{"formula": "a shorted capacitor of polar (Pca21) Hf0.5Zr0.5O2 (001) between N-ended TiN(111) electrodes", "case": "8 cation planes thick, ordered alloy, rock-salt TiN strained to fit the film, abrupt single-domain model, polarization counted from cubic fluorite, with 1/2 O added and 1/2 H added for each outermost cation at its top interface, polarized toward the top interface", "xc": "LDA on r2SCAN+rVV10 geometries", "remark": "not checked against measurements; an electrode reconstructed", "internal electric field along the film normal (positive along the polarization) [MV/cm]": 1.4}
{"formula": "wurtzite Al0.67Sc0.33N(0001) grown on Pt(111) and capped with Pd(111), under short-circuit conditions", "case": "8 cation planes thick, ordered alloy with zigzag chains of the rarer cation, fcc Pt and fcc Pd strained to fit the film, abrupt single-domain model, polarized toward the top interface", "xc": "TASK on r2SCAN+rVV10 geometries", "remark": "not checked against measurements", "internal electric field along the film normal (positive along the polarization) [MV/cm]": -0.3}
{"formula": "orthorhombic (Pca2_1) Hf0.5Zr0.5O2(111) ferroelectric capacitor with Ru(0001) electrodes at zero bias", "case": "6 cation planes thick, ordered alloy, hcp Ru strained to fit the film, abrupt single-domain model, polarization counted from cubic fluorite, with In in place of all the outermost cations and 1/2 O removed for each outermost cation at its top interface, polarized away from the top interface", "xc": "r2SCAN+rVV10", "remark": "not checked against measurements", "internal electric field along the film normal (positive along the polarization) [MV/cm]": -4.5}
{"formula": "Mo(110)/w-Al0.67Sc0.33N(0001)/Mo(110) capacitor in short circuit", "case": "8 cation planes thick, ordered alloy with zigzag chains of the rarer cation, bcc Mo strained to fit the film, abrupt single-domain model, with Ru in place of the metal of the electrode's first plane at its top interface, polarized toward the top interface", "xc": "r2SCAN+rVV10", "remark": "not checked against measurements; an electrode reconstructed", "internal electric field along the film normal (positive along the polarization) [MV/cm]": 1.4}
{"formula": "ferroelectric o-phase (Pca21) ZrO2 (001) layer between two grounded W-terminated WN (0001) contacts", "case": "8 cation planes thick, NiAs-type WN strained to fit the film, abrupt single-domain model, polarization counted from cubic fluorite", "xc": "PBEsol on r2SCAN+rVV10 geometries", "remark": "not checked against measurements; the electrode is strained by up to 6.8%", "internal electric field along the film normal (positive along the polarization) [MV/cm]": 1.1}
{"formula": "orthorhombic (Pca2_1) Hf0.5Zr0.5O2(001) ferroelectric capacitor with Mo(110) electrodes at zero bias", "case": "8 cation planes thick, ordered alloy, bcc Mo strained to fit the film, abrupt single-domain model, polarization counted from cubic fluorite, with Nb in place of the metal of the electrode's first plane at its top interface, polarized away from the top interface", "xc": "LDA on r2SCAN+rVV10 geometries", "remark": "not checked against measurements", "internal electric field along the film normal (positive along the polarization) [MV/cm]": 3.1}
{"formula": "Pt(111)/w-Al0.67Sc0.33N(0001)/Pt(111) capacitor in short circuit", "case": "8 cation planes thick, ordered alloy with zigzag chains of the rarer cation, fcc Pt strained to fit the film, single domain, with 1/3 O added for each outermost cation at its top interface, polarized away from the top interface", "xc": "RPBE on r2SCAN+rVV10 geometries", "remark": "not checked against measurements; an interface reacted", "internal electric field along the film normal (positive along the polarization) [MV/cm]": 3.7}
{"formula": "shorted capacitor of monoclinic (P21/c) ZrO2 (001) between Ni(001) electrodes", "case": "8 cation planes thick, clamped to the polar phase's lattice, twofold axis a along the polar phase's long axis, fcc Ni strained to fit the film, abrupt single-domain model", "xc": "RPBE on r2SCAN+rVV10 geometries", "remark": "not checked against measurements", "out-of-plane electric field strength in the film [MV/cm]": 0.0}
{"formula": "ferroelectric o-phase (Pca21) Hf0.5Zr0.5O2 (001) layer between two grounded Ta-terminated TaN (111) contacts", "case": "8 cation planes thick, ordered alloy, rock-salt TaN strained to fit the film, abrupt single-domain model, polarization counted from cubic fluorite, with 1/2 O removed for each outermost cation at its top interface, polarized away from the top interface", "xc": "TASK on r2SCAN+rVV10 geometries", "remark": "not checked against measurements; an electrode reconstructed", "internal electric field along the film normal (positive along the polarization) [MV/cm]": 3.5}
{"formula": "MFM capacitor of tetragonal (P4mm) PbZr0.5Ti0.5O3 (001) with its Ir-terminated IrAl(001) top and bottom electrodes shorted", "case": "16 cation planes thick, ending in (Zr,Ti)O2 below and PbO above, ordered alloy, CsCl-type IrAl strained to fit the film, abrupt single-domain model, polarized toward the top interface", "xc": "PBEsol on r2SCAN+rVV10 geometries", "remark": "not checked against measurements; the electrode is strained by up to 5.7%; sensitive to the k-mesh", "internal electric field along the film normal (positive along the polarization) [MV/cm]": -0.2}
{"formula": "(0001)-oriented wurtzite Ga0.67Sc0.33N between short-circuited nitrogen-terminated VN(111) electrodes", "case": "8 cation planes thick, ordered alloy with zigzag chains of the rarer cation, rock-salt VN strained to fit the film, abrupt single-domain model", "xc": "LDA on r2SCAN+rVV10 geometries", "remark": "not checked against measurements; an electrode reconstructed", "internal electric field along the film normal (positive along the polarization) [MV/cm]": -1.8}
{"formula": "ferroelectric o-phase (Pca21) HfO2 (001) layer between two grounded Ti-terminated TiN (111) contacts", "case": "10 cation planes thick, rock-salt TiN strained to fit the film, abrupt single-domain model, polarization counted from cubic fluorite", "xc": "RPBE on r2SCAN+rVV10 geometries", "remark": "not checked against measurements", "internal electric field along the film normal (positive along the polarization) [MV/cm]": 0.4}